Calculated properties

With HSE06, we obtain for a N-on-Al antisite defect (N$_{\mathrm{Al}}$) in 2H-AlN (in its lowest form at each charge) (remark: not checked against measurements) a min eig(P$_{ij}$), elastic dipole tensor, q = +1, E$_F$ − E$_{VBM}$ = 0 (positive for expansion) of -16.0 eV, a second-largest principal value of the elastic dipole tensor P$_{ij}$ at q = +1 with the Fermi level at the valence band edge (positive sign for expansion) of -10.2 eV and a largest principal value of the elastic dipole tensor in charge state +1 with the Fermi level at the VBM (positive for lattice expansion) of 2.3 eV.

With PBE0-D3(BJ) on r²SCAN+rVV10 geometries, we obtain for one N2 molecule in amorphous SiO2 of ordinary density, built by bond switching (at one cell's lowest site, centred 3.24 Å from the nearest atom of the undisturbed glass, closest contact N to O 3.15 Å) (remark: not checked against measurements; the glass is a bond-switching model) an E(host + dissolved gas) − E(host) − E(free gas) of -0.30 eV.

Calculations on gaseous SiF2(OEt) (name: ethoxodifluorosilicon) with r²SCAN-D4//ωB97X-D3(BJ) (remark: not checked against measurements) yield a vertical IP of 9.22 eV, an adiabatic IP of 7.81 eV, an electron affinity (vertical) of 0.94 eV, an electron affinity E(optimized neutral) − E(optimized anion) of 1.80 eV and an anion VDE of 2.68 eV.

Calculations on the gas-phase reaction SiEt → Si + Et with PBE0-D3(BJ) yield a bond-breaking enthalpy at 298 K of 272.9 kJ/mol and a molar reaction entropy Δ_rS_m at 298 K and 1 bar of 134 J/(mol K).

Calculations on an In atom (neighbours O at 2.05, 2.09, 2.18, 2.21 and 2.30 Å; nearest metal In at 3.32 Å; 5.6 Å from the defect) at an O vacancy (charge +1; the missing O was bonded to 2 In and 1 Zn; nearest metals In at 2.0 Å, In at 2.1 Å, Zn at 2.1 Å, Ga at 2.9 Å and Zn at 3.4 Å) in a-InGaZnO$_4$ obtained at a quenching rate of 3 K ps⁻¹ with HSE06 on r²SCAN geometries (remark: a learned potential made the glass; this form is never the stable one in HSE06) yield a s contribution to the local spin moment in the PAW sphere of 0.005 electrons, an atomic p spin population (PAW sphere) of 0.003 electrons and a d-projected spin population within the atomic PAW sphere of 0.001 electrons.

Calculations on one Cl atom on free-standing graphene with a six-atom hole (one ring) whose 6 rim atoms each carry one H with r²SCAN+rVV10 (remark: not checked against measurements; roughly relaxed, and needn't be a minimum or a saddle) yield an energy relative to the free atom (held at the neck of the widest channel) of 0.61 eV.

With ωB97M-V//PBE0-D3(BJ), we obtain for the gas-phase reaction [Al(SH)3]2 → 2 Al(SH)3 (remark: not checked against measurements) a ΔH$_{diss}$ at 298 K of 139.1 kJ/mol, a Gibbs free energy of reaction at 298 K and 1 bar of 85 kJ/mol, a Gibbs free energy of reaction at 500 K and 1 bar of 46 kJ/mol and a Gibbs free energy of reaction at 700 K and 1 bar of 8 kJ/mol.

Calculations on an O atom (neighbours Ga at 1.84 Å (which has 3 O), In at 2.12 Å (4 O), In at 2.23 Å (6 O); 3.05 Å from the defect) at an O vacancy (charge +1; the missing O was bonded to 2 In, 1 Ga and 1 Zn; nearest metals Ga at 1.8 Å, Zn at 1.9 Å, In at 2.7 Å, In at 2.7 Å and Zn at 3.3 Å) in amorphous oxide with a metal composition of In:Ga:Zn = 2:1:2 with r2SCAN (remark: not checked against measurements; a learned potential made the glass; this form is never the stable one in HSE06) yield a ¹⁷O isotropic hyperfine coupling constant of -40.1 MHz, a principal value of A(¹⁷O) with the smallest magnitude of -28.5 MHz, an oxygen-17 principal hyperfine parameter A of intermediate magnitude of -28.9 MHz and a largest-magnitude principal value of the ¹⁷O hyperfine tensor of -63.1 MHz.

Calculations on Sn–O bond cleavage in Sn(OH)$_3$-OSn(OH)$_3$ (SnO$_2$ cluster model) by HF$_2$⁻ and NH$_4$⁺ in aqueous solution (3 further explicit waters, etchant at 1 mol/L, its parts already together, a path on which the metal first binds the new group) with r²SCAN-D4/SMD//B3LYP-D4 (remark: this method missed its lab check; includes the metal's uptake of water; the metal may hold too few waters; forms with a further bridge, which can be much lower, were left out) yield a Gibbs free energy of the reactant complex relative to the separated reactants at 25 °C of -66.9 kJ/mol, a G(TS1) − G(separated reactants) for Sn–F bond formation with H transfer at 25 °C of -44.6 kJ/mol, a Gibbs free energy of the first intermediate (bond intact, new non-water ligand on the metal) relative to the separated reactants at 25 °C of -113.0 kJ/mol, a ΔG(isolated reactants → TS2) at 25 °C (Sn-F formation and 2 H transfers in TS2) of -68.1 kJ/mol, a Gibbs energy of the 2nd intermediate with respect to the infinitely separated reactants at 25 °C (bond retained, new group other than water coordinated to the metal) of -136.0 kJ/mol and a ΔG‡ for Sn-O bond cleavage via TS3 measured from the separated reactants at 25 °C of -86.1 kJ/mol.

With HSE06 (partly with r²SCAN force constants) + T-matrix and Boltzmann transport, we obtain for Al-site Ca (Ca$_{\mathrm{Al}}$) in corundum (Al$_2$O$_3$) (charge -1, no free-carrier scattering, 1e20 defects/cm³, averaged over directions) (remark: the same calculation in r2SCAN missed its lab check on dopants that give free carriers; the defect's scattering is probably a little low) a phononic thermal conductivity k$_{ph}$ at 200 K of 52.0 W m-1 K-1, a phononic thermal conductivity k$_{ph}$ at 400 K of 22.0 W m-1 K-1 and a phononic thermal conductivity k$_{ph}$ at 600 K of 14.7 W m-1 K-1.

Calculations on the reaction Al(N(CH3)2)(Me-amd)* → Al(Me-amd)* + N(CH3)2* on Al-terminated θ-CuAl2(001) (Me-amd: N,N'-dimethylacetamidinate) with r²SCAN+rVV10//rev-vdW-DF2 (remark: this method puts whole depositions too far uphill) yield a ΔE$_r$ (each adsorbed species calculated separately) of 0.16 eV.

With scalar-relativistic Hartree-Fock, we obtain for an isolated Sr⁰–Rh⁰ atom pair (lowest electronic state found, relative to the separate atoms) (remark: not checked against measurements) an interaction energy at a separation of 2.2 Å of 1.512 eV.